DFT results

- Rh8Ru in I4/mmm, no. 139, -1% biaxial strain parallel to (001): r²SCAN density of states within about 0.2 eV of the Fermi level 1.065 states/eV per atom, energy relative to the unstrained cell 4.585 meV/atom, mean in-plane stress, positive in tension -5.123 GPa